DFT results

ZnPd8Mg2 (space group P4/mmm) by rev-vdW-DF2 → density of states within about 0.4 eV of the Fermi energy 0.739 states/eV per atom
K2PbSnAs2 (space group P3m1), (11-20) surface, 8.4 Å film by HISS+SOC → calculated lowest direct bandgap 1.218 eV
GaBa2Si3 (space group Fmmm), neutral vacant gallium site, 24-atom supercell, elemental reference states by OFR2 (remark: doubtful: it includes the strain energy of another functional's geometry) → defect formation enthalpy ΔH_f 0.8 eV
ordered InTa0.5Nb0.5N2 (space group P-6m2), neutral vacant indium site, 32-atom supercell by r2SCAN meta-GGA → density of states within about 0.4 eV of the Fermi energy 0.278 states/eV per atom
ordered Ba0.5Sr0.5Mg2 (space group F-43m) by DFT-LDA → density of states within about 0.4 eV of the Fermi energy 0.811 states/eV per atom
MnCr3Hf2 (space group R-3m), neutral vacant chromium site, 24-atom supercell by HSE06 hybrid DFT → density of states within about 0.4 eV of the Fermi energy 0.609 states/eV per atom
α′-InAg3, gallium substituting for indium, substituted fraction x = 1/8 by HSE06 hybrid DFT (remark: doubtful) → density of states within about 0.4 eV of the Fermi energy 0.289 states/eV per atom
AlZnNi4Hf2 (space group P-3m1) by MS1 → density of states within about 0.4 eV of the Fermi energy 0.577 states/eV per atom
UBaO4 (space group Pbcm), lead substituting for barium, substituted fraction x = 1/4 by SCAN (remark: doubtful: it includes the strain energy of another functional's geometry) → substitution energy E_sub 4.9 eV
TaZrHfS6 (space group P3m1), bismuth substituting for tantalum, substituted fraction x = 1/4 by r2SCAN meta-GGA → density of states within about 0.4 eV of the Fermi energy 0.194 states/eV per atom
InPd3 (space group Pm-3m), rhodium substituting for palladium, substituted fraction x = 1/24 by r2SCAN+SOC → density of states within about 0.4 eV of the Fermi energy 0.743 states/eV per atom
Ni3PtPdCo3 (space group Fmmm) by GGA-PBEsol → density of states within about 0.4 eV of the Fermi energy 1.259 states/eV per atom, spin polarization near the Fermi level -65.71 %, maximum local spin moment 1.812 μ_B, ΔH_mix relative to Co3Pt2Ni3 (Pmmm) and Co3Pd2Ni3 (Pmmm) -3.516 meV/atom
ordered CdS0.4Se0.6(1 0 0) slab (space group Imm2), 8.5-Å-thick slab by HSE06 hybrid DFT → E_vac − E_VBM 6.4 eV
AlGa2P3 (space group P3m1), neutral vacant aluminum site (site 1 of 2), 36-atom supercell by DFT-LDA (remark: doubtful) → calculated largest spacing between adjacent energy levels near the Fermi level 1.121 eV
ZnMgGe3O8 (space group Cm) by PBE0 → calculated largest spacing between adjacent energy levels near the Fermi level 5.537 eV, calculated energy gap between occupied and unoccupied states 5.537 eV
Nb3Ti3Zr, (001)-oriented film, approximately 15 Å thick, indexed in the ordered unit cell, with Sc on the outermost Zr sites by GGA-PBEsol → mean NN distance 2.712 Å, thickness t measured between outermost atomic centres 13.95 Å, distance from a substituted site to the nearest host atom in the film 2.903 Å
CrInS3 (space group Cmc2_1) by LDA+U → net magnetic moment μ 0.6 μ_B/atom
Cd2SrK2O4(0 1 0) slab (space group C2/m), 5.6-Å-thick slab by DFT-LDA → EA 2.8 eV
V2MgO4 (space group I4_1/amd), ruthenium substituting for vanadium, substituted fraction x = 1/8 by r2SCAN meta-GGA (remark: doubtful: the smearing may have much effect on the result) → total spin moment m_s of the cell 1.116 μ_B
VCrMnGe (space group F-43m), neutral V-on-Mn antisite, 32-atom cell, from the pure elements by GGA-PBEsol → defect formation enthalpy ΔH_f 0.3 eV
ordered Cd0.25Hg0.25Zn0.5S (space group P-42m), silver substituting for zinc, substituted fraction x = 1/8 by DFT-LDA → substitution energy E_sub 2.1 eV
Ba2AuSe (space group Pmmn), (001) surface, 9.4 Å film by GGA-PBEsol → density of states within about 0.2 eV of the Fermi energy 1.084 states/eV per atom
GeSbTe3, arsenic substituting for germanium in a sheet, dopant: As, 14.3% by HSE06 hybrid DFT (remark: doubtful) → workfunction 5.0 eV
Hf4MgSe8 (space group R-3m) by GGA-PBEsol → density of states within about 0.4 eV of the Fermi energy 0.325 states/eV per atom
H2VO3 (space group C2/c), tantalum substituting for vanadium, dopant: Ta, 12.5% by HSE06+D3(BJ) → calculated energy gap between occupied and unoccupied states 0.000 eV, total spin moment m_s of the cell 8 μ_B, maximum local spin moment 1.144 μ_B
W2CuLaO8 (space group P-1), nitrogen substituting for oxygen (site 7 of 8), substituted fraction x = 1/16 by r2SCAN meta-GGA → calculated largest spacing between adjacent energy levels near the Fermi level 1.650 eV, calculated energy gap between occupied and unoccupied states 0.106 eV
Al5Cu2CoRu2 (space group P4mm), iron substituting for cobalt, substituted fraction x = 1/4 by GGA-PBEsol → density of states within about 0.4 eV of the Fermi energy 0.447 states/eV per atom, total spin moment m_s of the cell 0.000 μ_B, maximum local spin moment 0.000 μ_B
ScSbSe, (110)-oriented film, approximately 11 Å thick, indexed in the ordered unit cell, with Al on the outermost Sc sites by HSE06 hybrid DFT → calculated band gap E_g 0.0 eV
Pd9Zr2Ge (space group P4/mmm) by r2SCAN meta-GGA → lattice constant a 3.973 Å, cell length c 11.85 Å
Ni3Cr3CaSr2P6 (space group F222) by GGA-PBEsol → density of states within about 0.4 eV of the Fermi energy 0.647 states/eV per atom, ΔH_mix relative to SrCrNiP2 (I-4m2) and CaCrNiP2 (I-4m2) 9.259 meV/atom
Ir2Cu2Ag2Ni (space group Cm) by r2SCAN meta-GGA (remark: doubtful: the cell and its end members may not have kept one structure) → ΔH_mix relative to NiAg2Cu4 (Cm) and NiAg2Ir4 (Cm) 82.02 meV/atom
Fe6ZrP4 (space group P-6m2), neutral antisite phosphorus on the iron sublattice (11-fold site), 33-atom supercell, elemental reference states by r2SCAN meta-GGA → defect formation enthalpy ΔH_f 2.1 eV